{"compound": "Fe3Co2As4", "space_group": "Cm", "method": "DFT (r2SCAN)", "magnetic moment per atom [Bohr magnetons per atom]": 1.1}
{"compound": "Na3VO4", "space_group": "Imma", "method": "DFT (r2SCAN)", "magnetic moment per atom [Bohr magnetons per atom]": 0.0}
{"compound": "Co3Sn7", "space_group": "Im-3m", "method": "DFT (r2SCAN)", "magnetic moment per atom [Bohr magnetons per atom]": 0.0}
{"compound": "Ir4Hg2Al3", "space_group": "I4/mmm", "method": "DFT (r2SCAN)", "magnetic moment per atom [Bohr magnetons per atom]": 0.0}